- Si–Si bond scission in SiF3-SiH3 (Si cluster model) by aqueous F⁻ in the presence of NH4⁺, 3 further explicit waters, etchant at 1 mol/L, its parts already together, associative path: PBE0-D3(BJ)/SMD//B3LYP-D4 (remark: this method missed its lab check; in ωB97M-V/SMD it lies below a neighboring minimum, so is no barrier from that side) ΔG‡ of TS4 measured from the separated reactants at 25 °C (step with 2 H transfers) 37.3 kJ mol⁻¹
- Si-O hydrolysis of SiF3-OHf(OH)3(aq) by H2O (Hf silicate cluster), 3 further explicit waters, in pure water, associative path: ωB97M-V/SMD//B3LYP-D4 (remark: this method missed its lab check; in ωB97M-V/SMD it lies below a neighboring minimum, so is no barrier from that side; includes the metal's uptake of water; the metal may hold too few waters; forms with a further bridge, which can be much lower, were left out) ΔG(TS4) vs. separated reactants (H transfer, 25 °C) -31.4 kJ mol⁻¹
- aqueous cleavage of the Si-O bond of SiF3-OAl(OH)3⁻ (a cluster model of a silicate of Al) by F⁻, 3 further explicit waters, etchant at 1 mol/L, associative path: ωB97M-V/C-PCM//B3LYP-D4 (remark: this method missed its lab check; continuum solvation is poor at so high a charge; includes the metal's uptake of water; the metal may hold too few waters; forms with a further bridge, which can be much lower, were left out) ΔG‡ of TS4 (Si–O bond scission) measured from the separated reactants at 25 °C 35.5 kJ mol⁻¹, Gibbs free energy of the product complex relative to the separated reactants at 25 °C 8.5 kJ mol⁻¹
- silicon nitride wet-etch step in which aqueous HF with H3PO4 breaks the Si-N bond of the model cluster Si(NH2)F2-NHSiH3, 3 further explicit waters, etchant at 1 mol/L, its parts already together, associative path: LC-ωPBE-D3(BJ)/SMD//B3LYP-D4 (remark: this method missed its lab check; no saddle was found, so a constrained structure stands in for it; in ωB97M-V/SMD it lies below a neighboring minimum, so is no barrier from that side) ΔG‡ of TS4 (Si–O bond scission) measured from the separated reactants at 25 °C -22.5 kJ mol⁻¹
- the aqueous cleavage of the Si-O bond of Si(OH)2-O in the ring Si(OH)2O(SiH2O)3 (a cluster model of SiO2) by HF, 3 further explicit waters, etchant at 1 mol/L, associative path: r2SCAN-D4/SMD//B3LYP-D4 (remark: this method missed its lab check) ΔG‡ of TS4 (Si–O bond scission) measured from the separated reactants at 25 °C 44.1 kJ mol⁻¹
- aqueous Si(OSiH3)3-OH + NH3 reaction (Si–O cleavage, SiO2 cluster model), 3 further explicit waters, etchant at 1 mol/L, associative path: LC-ωPBE-D3(BJ)/SMD//B3LYP-D4 (remark: this method missed its lab check) ΔG‡ of TS4 (Si–O bond scission) measured from the separated reactants at 25 °C 100.4 kJ mol⁻¹, Gibbs free energy of the product complex relative to the separated reactants at 25 °C 73.5 kJ mol⁻¹
- silicon nitride wet-etch step in which aqueous HF with HCl breaks the Si-N bond of the model cluster Si(NH2)F2-NHSiH3, 3 further explicit waters, etchant at 1 mol/L, its parts already together, associative path: ωB97M-V/SMD//B3LYP-D4 (remark: this method missed its lab check) Gibbs free energy of TS4 (Si–N cleavage and H transfer) relative to the separated reactants at 25 °C -53.5 kJ mol⁻¹, Gibbs free energy of the product complex relative to the separated reactants at 25 °C -112.5 kJ mol⁻¹
- breaking of the silicon-silicon bond in Si(SiH3)F2-SiH3 (a molecular model of silicon) by the HF2⁻ ion in water, 4 further explicit waters, etchant at 1 mol/L, associative path: ωB97M-V/C-PCM//B3LYP-D4 (remark: this method missed its lab check; in ωB97M-V/SMD it lies below a neighboring minimum, so is no barrier from that side) ΔG‡ of TS4 measured from the separated reactants at 25 °C (step with 2 H transfers) 27.1 kJ mol⁻¹